compound, symmetry, theory, cell volume per atom [Å³ per atom]
SrMg₂P₂, #164, DFT (LDA), 22.0
CsRbAl₂S₄, #5, vdW-DF2, 31.3
Cs₄Na₄PoTe₃, #107, DFT-PBEsol, 39.7
CsRbLiRhBr₆, #156, AM05, 31.7